Crystal & Symmetry & System & Method & Remark & Result \\
\hline
MgCdRh$_{8}$Zn$_{4}$Sn$_{2}$ & I4/mmm & - & optPBE-vdW & - & density of states within about 0.4 eV of the Fermi energy 0.396 states/eV per atom \\
MgYNi$_{4}$ & F-43m & -1% uniaxial strain along [110] & PET-OMat-S (machine-learned potential) & - & elastic strain energy 0.745 meV atom⁻¹; tension-positive uniaxial stress -1.680 GPa \\
NbMoNi$_{2}$Co$_{4}$ & Cmmm & on the lattice of NbMoIr2Co4 & PBEsol & - & spin polarization ratio near the Fermi energy -32.70 %; maximum local spin moment 0.170 Bohr magnetons \\
VIrCoGa & F-43m & - & r²SCAN & - & computed energy band gap 0.00 eV \\
Y$_{2}$Ga$_{2}$Ge$_{2}$N & I4/mmm & - & TPSS & - & density of states within about 0.2 eV of the Fermi energy 0.387 states/eV per atom \\
Cs$_{2}$SnPbSe$_{6}$ & P1 & +1% biaxial strain in the (001) plane & r²SCAN & - & length of lattice vector a 7.354 Å; lattice constant b 7.627 Å; unit-cell parameter c 8.134 Å; volumetric mass density 4.766 g/cm3; average nearest-neighbor distance 2.776 Å; d$_{min}$(Se–first shell) 2.388 Å \\
Au$_{2}$CuIn & I-4m2 & - & r2SCAN+SOC & - & density of states within about 0.2 eV of the Fermi energy 0.286 states/eV per atom; ⟨v$_{F}$⟩ 10.53 10⁵ m/s \\
Ta4CoP & P4/mcc & - & optB88-vdW & - & E$_{form}$ -0.44 eV/atom \\
ScTaNb & P3m1 & - & PBEsol & - & compression modulus 132 GPa \\
UAs2O6 & P-3m1 & - & MS0 & - & E$_{form}$ -1.78 eV/atom \\
C$_{44}$H$_{34}$N$_{2}$O$_{6}$ & P-1 & - & rVV10 & - & computed energy band gap 0.96 eV \\
Ca$_{2}$Ti$_{2}$As$_{2}$OCl$_{2}$ & I4/mmm & -1.5% biaxial strain in the (001) plane & PBEsol & - & atomic volume 18.2 Å³ per atom \\
TiWSi$_{4}$ & P4/nmm & - & HSE06 & - & density of states within about 0.4 eV of the Fermi energy 0.263 states/eV per atom \\
AgMnTiSe$_{4}$ & Imma & - & PBEsol & - & E$_{form}$ -0.61 eV/atom \\
Zr$_{3}$S$_{2}$Se$_{2}$Te$_{2}$ & P3m1 & on the lattice of Mo3S2Se2Te2 & LDA & - & density of states within about 0.2 eV of the Fermi energy 0.642 states/eV per atom \\
LiPd$_{2}$Zn & Fm-3m & - & LDA & - & atomic volume 12.7 Å³ per atom \\
Ga (elemental gallium) & R-3m & -2.25% biaxial strain in the (0001) plane, other dimensions held & PET-MAD-S 1.6 (machine-learned potential) & - & elastic strain energy 8.600 meV atom⁻¹; mean in-plane stress (negative in compression) -3.038 GPa \\
TiNb$_{2}$Ru$_{4}$Al & R-3m & - & r²SCAN & - & E$_{form}$ -0.65 eV/atom \\
CaMgAl$_{2}$O$_{5}$ & Cm & - & PBEsol & doubtful & hole effective mass m$_{h}$* harmonically averaged over directions 1.362 m0 \\
La$_{6}$As$_{3}$PSe$_{2}$ & C2/m & - & r²SCAN & - & atomic volume 29.0 Å³ per atom \\
Hf$_{2}$WS$_{2}$Se$_{4}$ & P3m1 & +2.4% uniaxial strain along [1-100] & rev-vdW-DF2 & - & elastic strain energy 4.644 meV atom⁻¹; tension-positive uniaxial stress 2.873 GPa \\
Nb$_{2}$Mn$_{4}$GeSi & P4/mmm & - & PET-OMat-S (machine-learned potential) & - & elastic stiffness coefficient c$_{44}$ 67.57 GPa; ν$_{H}$ 0.331; polycrystalline P-wave velocity 6.436 km/s; shear sound speed (polycrystalline) 3.235 km/s; Debye temperature from elastic constants 456.7 K \\
Mg5PdIn2 & I4/mmm & +1% biaxial strain in the (001) plane & CHGNet 0.3.0 (machine-learned potential) & - & elastic strain energy 0.232 meV atom⁻¹; mean in-plane stress (negative in compression) 0.178 GPa \\
La$_{4}$In$_{5}$S$_{13}$ & Pbam & - & M06-SX & - & density of states within about 0.4 eV of the Fermi energy 0.106 states/eV per atom \\